Computed values

Compound  Symmetry  Case  Method  Result
rhombohedral ZnGa10O16  R3m  (11-20) slab  r2SCAN  surface energy 1.42 J/m²
monoclinic Ba3O2Br  P21/m  -  r2SCAN  net magnetic moment 0.00 μB per atom
hexagonal Ti4SiN3  P63/mmc  -  r2SCAN  spread of the superconducting gap over the Fermi surface in r2SCAN, with any correction for spin-orbit coupling 43 %; London penetration depth without defects in r2SCAN, with any correction for spin-orbit coupling 58 nm; coherence length without defects in r2SCAN, with any correction for spin-orbit coupling 54 nm; product of λ and the phonons' mean square energy in r2SCAN, with any correction for spin-orbit coupling 1069 meV²; logarithmic mean energy of the phonons that couple in r2SCAN, with any correction for spin-orbit coupling 32.0 meV
monoclinic ZnBeSi2N4  Pc  temperature: 300  r2SCAN  lattice thermal conductivity along c at 300 K by the Boltzmann equation in r2SCAN 40.84 W/(m K)
tetragonal Rb2HgSnTe4  I-42m  temperature: 600, bands: hse06, carriers: electrons, doping: 19  strained cells' stresses (r2SCAN)  longitudinal modulus, as AMSET was given it 30 GPa
tetragonal Sr2MnHfO6  I4/m  -  HSE06  computed least direct gap 3.51 eV; computed band gap with spin-orbit coupling 3.50 eV
KGaSb4  Pnma  -  r2SCAN+rVV10  lattice thermal conductivity along a at 300 K by the Boltzmann equation in r2SCAN 0.79 W/(m K); lattice thermal conductivity along b at 300 K by the Boltzmann equation in r2SCAN 3.37 W/(m K); lattice thermal conductivity along c at 300 K by the Boltzmann equation in r2SCAN 0.73 W/(m K); free path beyond which half of the heat is carried at 300 K by the Boltzmann equation in r2SCAN 17.9 nm; mean lattice thermal conductivity with one isotope of each element at 300 K by the Boltzmann equation in r2SCAN 1.65 W/(m K); share of the heat-carrying phonons' scattering that is by four-phonon collisions at 300 K by the Boltzmann equation in r2SCAN 12.6 %
monoclinic barium superoxide (Ba(O2)2)  C2/c  (110) slab  r2SCAN+rVV10  surface energy 0.39 J/m²
orthorhombic ordered ZrGe0.5Si1.5  C2221  -  r2SCAN  net magnetic moment 0.00 μB per atom
Ti2GaSi3  Amm2  -  r2SCAN  formation energy -0.53 eV per atom
tetragonal MgPd  P4/mmm  -  r2SCAN  product of λ and the phonons' mean square energy in r2SCAN 75 meV²; logarithmic mean energy of the phonons that couple in r2SCAN 10.7 meV; thermodynamic critical field at 0 K 0 mT
orthorhombic indium vanadate (InVO4)  Cmcm  -  Boltzmann equation in r2SCAN  share of the lattice thermal conductivity that is tunnelling between modes at 300 K by the Boltzmann equation in r2SCAN 1.80 %; ratio of the lattice thermal conductivity in r2SCAN at 300 K in the best direction to that in the worst 1.61; lattice thermal conductivity in r2SCAN at 300 K in the worst direction 9.25 W/(m K); mean width of the phonons, as a share of their frequency, in r2SCAN at 300 K 1.5 %; mean lattice thermal conductivity at 300 K by the Boltzmann equation in r2SCAN 11.85 W/(m K)